{"compound": "AlCrS3", "space_group": "Pnma", "method": "r²SCAN", "rms displacement along one axis at 0 K (Al) [Å]": 0.052, "rms displacement along one axis at 0 K (Cr) [Å]": 0.042, "rms displacement along one axis at 0 K (S) [Å]": 0.050}
{"compound": "TaBO4", "space_group": "I41/amd", "method": "r²SCAN", "rms displacement along one axis at 0 K (Ta) [Å]": 0.024, "rms displacement along one axis at 0 K (B) [Å]": 0.048, "rms displacement along one axis at 0 K (O) [Å]": 0.048}
{"compound": "BaSrSn", "space_group": "Pnma", "method": "r²SCAN", "rms displacement along one axis at 0 K (Ba) [Å]": 0.047, "rms displacement along one axis at 0 K (Sr) [Å]": 0.048, "rms displacement along one axis at 0 K (Sn) [Å]": 0.044}
{"compound": "Hf2ZrN4", "space_group": "Cmcm", "method": "r²SCAN", "rms displacement along one axis at 0 K (Hf) [Å]": 0.027, "rms displacement along one axis at 0 K (Zr) [Å]": 0.035, "rms displacement along one axis at 0 K (N) [Å]": 0.052}
{"compound": "EuFe2P2", "space_group": "I4/mmm", "method": "r²SCAN", "rms displacement along one axis at 0 K (Eu) [Å]": 0.037, "rms displacement along one axis at 0 K (Fe) [Å]": 0.042, "rms displacement along one axis at 0 K (P) [Å]": 0.049}
{"compound": "Ba3OTe2", "space_group": "Pnma", "method": "r2SCAN+rVV10", "rms displacement along one axis at 0 K (Ba) [Å]": 0.041, "rms displacement along one axis at 0 K (O) [Å]": 0.066, "rms displacement along one axis at 0 K (Te) [Å]": 0.043}
{"compound": "KLiS", "space_group": "P4/nmm", "method": "r²SCAN", "rms displacement along one axis at 0 K (K) [Å]": 0.063, "rms displacement along one axis at 0 K (Li) [Å]": 0.090, "rms displacement along one axis at 0 K (S) [Å]": 0.057}
{"compound": "LuCuS2", "space_group": "P3m1", "method": "r²SCAN", "rms displacement along one axis at 0 K (Lu) [Å]": 0.034, "rms displacement along one axis at 0 K (Cu) [Å]": 0.052, "rms displacement along one axis at 0 K (S) [Å]": 0.048}
{"compound": "ScPSe2S2", "space_group": "P-1", "method": "r2SCAN+rVV10", "rms displacement along one axis at 0 K (Sc) [Å]": 0.050, "rms displacement along one axis at 0 K (P) [Å]": 0.048, "rms displacement along one axis at 0 K (Se) [Å]": 0.047, "rms displacement along one axis at 0 K (S) [Å]": 0.055}
{"compound": "alpha-Ni2P2O7", "space_group": "P2_1/c", "method": "r2SCAN+U", "rms displacement along one axis at 0 K (Ni) [Å]": 0.040, "rms displacement along one axis at 0 K (P) [Å]": 0.038, "rms displacement along one axis at 0 K (O) [Å]": 0.056}
{"compound": "Ba2GaGeN", "space_group": "P2_1/m", "method": "r2SCAN+rVV10", "rms displacement along one axis at 0 K (Ba) [Å]": 0.040, "rms displacement along one axis at 0 K (Ga) [Å]": 0.044, "rms displacement along one axis at 0 K (Ge) [Å]": 0.046, "rms displacement along one axis at 0 K (N) [Å]": 0.068}
{"compound": "Na2TcBr6", "space_group": "P2_1/c", "method": "r2SCAN+rVV10", "rms displacement along one axis at 0 K (Na) [Å]": 0.085, "rms displacement along one axis at 0 K (Tc) [Å]": 0.041, "rms displacement along one axis at 0 K (Br) [Å]": 0.052}
{"compound": "MgIn2HfO6", "space_group": "R3", "method": "r²SCAN", "rms displacement along one axis at 0 K (Mg) [Å]": 0.050, "rms displacement along one axis at 0 K (In) [Å]": 0.033, "rms displacement along one axis at 0 K (Hf) [Å]": 0.028, "rms displacement along one axis at 0 K (O) [Å]": 0.053}
{"compound": "LiTbSe2", "space_group": "R-3m", "method": "r²SCAN", "rms displacement along one axis at 0 K (Li) [Å]": 0.121, "rms displacement along one axis at 0 K (Tb) [Å]": 0.036, "rms displacement along one axis at 0 K (Se) [Å]": 0.043}
{"compound": "Cr4GeTe8", "space_group": "F-43m", "method": "r2SCAN+rVV10", "rms displacement along one axis at 0 K (Cr) [Å]": 0.046, "rms displacement along one axis at 0 K (Ge) [Å]": 0.043, "rms displacement along one axis at 0 K (Te) [Å]": 0.040}
{"compound": "BaLaBiNiO6", "space_group": "P1", "method": "r2SCAN+U", "rms displacement along one axis at 0 K (Ba) [Å]": 0.035, "rms displacement along one axis at 0 K (La) [Å]": 0.036, "rms displacement along one axis at 0 K (Bi) [Å]": 0.026, "rms displacement along one axis at 0 K (Ni) [Å]": 0.040, "rms displacement along one axis at 0 K (O) [Å]": 0.061}
{"compound": "Ag2CdSnS4", "space_group": "I-42m", "method": "r2SCAN+rVV10", "rms displacement along one axis at 0 K (Ag) [Å]": 0.060, "rms displacement along one axis at 0 K (Cd) [Å]": 0.049, "rms displacement along one axis at 0 K (Sn) [Å]": 0.041, "rms displacement along one axis at 0 K (S) [Å]": 0.056}
{"compound": "BaCaMgSbP", "space_group": "Cmc2_1", "method": "r2SCAN+rVV10", "rms displacement along one axis at 0 K (Ba) [Å]": 0.042, "rms displacement along one axis at 0 K (Ca) [Å]": 0.054, "rms displacement along one axis at 0 K (Mg) [Å]": 0.059, "rms displacement along one axis at 0 K (Sb) [Å]": 0.039, "rms displacement along one axis at 0 K (P) [Å]": 0.055}
{"compound": "Sr(OH)Br", "space_group": "C2/m", "method": "r²SCAN", "rms displacement along one axis at 0 K (Sr) [Å]": 0.047, "rms displacement along one axis at 0 K (O) [Å]": 0.067, "rms displacement along one axis at 0 K (H) [Å]": 0.159, "rms displacement along one axis at 0 K (Br) [Å]": 0.053}
{"compound": "monoclinic NiP2", "space_group": "C2/c", "method": "r²SCAN", "rms displacement along one axis at 0 K (Ni) [Å]": 0.040, "rms displacement along one axis at 0 K (P) [Å]": 0.044}
{"compound": "SrMg2Sb2", "space_group": "P-3m1", "method": "r2SCAN+rVV10", "rms displacement along one axis at 0 K (Sr) [Å]": 0.045, "rms displacement along one axis at 0 K (Mg) [Å]": 0.061, "rms displacement along one axis at 0 K (Sb) [Å]": 0.039}
{"compound": "PSe", "space_group": "P2_1/c", "method": "r2SCAN+rVV10", "rms displacement along one axis at 0 K (P) [Å]": 0.057, "rms displacement along one axis at 0 K (Se) [Å]": 0.053}
{"compound": "MgInGaTe4", "space_group": "I-4", "method": "r2SCAN+rVV10", "rms displacement along one axis at 0 K (Mg) [Å]": 0.063, "rms displacement along one axis at 0 K (In) [Å]": 0.044, "rms displacement along one axis at 0 K (Ga) [Å]": 0.047, "rms displacement along one axis at 0 K (Te) [Å]": 0.043}
{"compound": "ZnBeSe2", "space_group": "I-42d", "method": "r²SCAN", "rms displacement along one axis at 0 K (Zn) [Å]": 0.046, "rms displacement along one axis at 0 K (Be) [Å]": 0.069, "rms displacement along one axis at 0 K (Se) [Å]": 0.040}